First-principles data

| crystal | space group | system | theory | remark | net spin moment of the cell [μB] | largest spin moment on one atom [μB] |
|---|---|---|---|---|---|---|
| Fr$_{2}$GeAs$_{2}$ | C2/c, no. 15 | neutral Ge-on-As antisite, 30-atom simulation cell | PBEsol | - | 1 | 0.242 |
| TlBa$_{2}$KI$_{6}$ | R3, no. 146 | neutral vacancy on the I sublattice (site 1 of 2), 30-atom simulation cell | r²SCAN | - | 1 | 0.229 |
| Bi$_{2}$CuFeO$_{6}$ | R3, no. 146 | neutral vacancy on the O sublattice (3-fold site), 40-atom simulation cell | r²SCAN+rVV10 | not the ground state; doubtful | 14 | 3.732 |
| AgRuF$_{6}$ | P-31c, no. 163 | Ir dopant on a Ru site, 1 out of 6 | r²SCAN+rVV10 | - | 17 | 1.766 |
| Li2TlI3 | P-4m2 | neutral Tl vacancy, 48-atom cell | DD-r²SCANH | - | 1 | 0.053 |
| strontium aluminate | P6$_{3}$, no. 173 | P dopant on an O site (site 2 of 4), 1 out of 24 | LDA | - | 1 | 0.317 |
| sodium azide | R-3m, no. 166 | neutral Na self-interstitial, 32-atom simulation cell | r²SCAN | - | 1 | 0.072 |
| Fe$_{2}$BiScO$_{6}$ | Amm2, no. 38 | neutral vacancy on the O sublattice (next to 2 Fe and 1 Sc), 30-atom simulation cell | r²SCAN | not the ground state | 28 | 3.827 |
| SrBeAsH | P3m1 | neutral H interstitial, 36-atom cell | PBEsol | doubtful | 0.481 | 0.069 |
| double perovskite InOsCa$_{2}$O$_{6}$ | - | neutral vacancy on the O sublattice (next to 1 Os), 40-atom simulation cell | r²SCAN | not the ground state | 12 | 1.621 |
| MgAl2O4 | Cmcm | C substituting for O (next to 3 Al), 2.5% C | PBEsol | - | 2 | 0.998 |
| SnCu$_{2}$Cl$_{6}$ | R3, no. 146 | Pb dopant on a Cu site (site 2 of 2), 1 out of 8 | r²SCAN+D3(BJ) | - | 1 | 0.208 |